Calculations on Al1 Ga2 N3 [No. 186] (under biaxial strain of -1% in the (10-10) plane) with PBEsol yield a mean electron effective mass of 0.22 m_e.
Calculations on Mg1 Mn1 O2 [No. 8] with PBE yield a mean electron effective mass of 0.33 m_e.
Calculations on Al1 Ga1 In2 O6 [No. 146] with PBEsol yield a mean electron effective mass of 0.22 m_e.
With rev-vdW-DF2, we obtain for B2O3 [R-3c] a mean electron effective mass of 0.68 m_e.
With PW91, we obtain for BaHfO2S [P4/mmm] a mean electron effective mass of 0.40 m_e.
Calculations on Ba3 Hf2 O12 Sr1 Zr2 [No. 107] with PBEsol yield a mean electron effective mass of 0.50 m_e.
Calculations on MgZnO2 [P-4m2] (+2.4% biaxial strain in the (001) plane, other dimensions held) with optB88-vdW yield a mean electron effective mass of 0.25 m_e.
Calculations on 1T-HfSe<sub>2</sub> [No. 164] (+2.4% shear deformation between [11-20] and [0001]) with r2SCAN+rVV10 (remark: doubtful) yield a mean electron effective mass of 0.43 m_e.
With rev-vdW-DF2, we obtain for Bi3 Ge1 Sb1 Te7 [No. 156] (uniaxial strain ε = -2.4% along [11-20]) (remark: doubtful: the gap is so narrow that the bands may be inverted) a mean electron effective mass of 0.11 m_e.
With rev-vdW-DF2, we obtain for Mo1 S3 Se1 W1 [No. 156] (uniaxial strain ε = +3% along [1-100]) (remark: doubtful) a mean electron effective mass of 0.64 m_e.
Calculations on ordered MoS<sub>1.5</sub>Se<sub>0.5</sub> [No. 164] (under biaxial strain of +3% in the (0001) plane) with LDA (remark: doubtful: the gap is so narrow that the bands may be inverted) yield a mean electron effective mass of 0.56 m_e.
With PBEsol, we obtain for K2NiF4-type Rb<sub>2</sub>MnF<sub>4</sub> a mean electron effective mass of 0.48 m_e.
Calculations on ordered Ge<sub>0.5</sub>Si<sub>0.5</sub>O<sub>2</sub> [No. 8] (under biaxial strain of -3% in the (100) plane) with PBE yield a mean electron effective mass of 0.65 m_e.
With r2SCAN+D4, we obtain for Cd3 S3 Se2 Zn2 [No. 8] a mean electron effective mass of 0.14 m_e.
With GFN1-xTB (tight binding), we obtain for PbSi5N8 [Pm] (remark: doubtful) a mean electron effective mass of 1.62 m_e.
Calculations on CdZnW2O8 [P2] (+2.4% uniaxial strain along [100]) with TPSS (remark: doubtful) yield a mean electron effective mass of 1.92 m_e.
Calculations on Al1 In2 N5 Sc2 [No. 44] (+2.25% shear deformation between [100] and [010]) with PBE yield a mean electron effective mass of 0.18 m_e.
With PBE+D3(BJ), we obtain for WMoO4 [Cm] (remark: doubtful) a mean electron effective mass of 0.65 m_e.
Calculations on Al2 Ga4 P3 Sb3 [No. 115] with GLLB-SC yield a mean electron effective mass of 0.09 m_e.
Calculations on Al2 La1 Lu1 O6 [No. 121] ((001) biaxial strain, ε<sub>∥</sub> = +1.5%, ε<sub>⊥</sub> = 0) with PBE yield a mean electron effective mass of 0.80 m_e.
Calculations on HfZr4O10 [R-3m] (at 5 GPa) with r²SCAN yield a mean electron effective mass of 0.91 m_e.
With mBJ, we obtain for Ga5 In1 N6 [No. 146] a mean electron effective mass of 0.22 m_e.
With rVV10, we obtain for ordered MoS<sub>0.5</sub>Se<sub>1.5</sub> [No. 164] a mean electron effective mass of 0.68 m_e.
With LDA, we obtain for ordered Ta<sub>1.5</sub>Nb<sub>0.5</sub>O<sub>5</sub> [No. 6] ((001) biaxial strain, ε<sub>∥</sub> = +3.6%, ε<sub>⊥</sub> = 0) a mean electron effective mass of 1.19 m_e.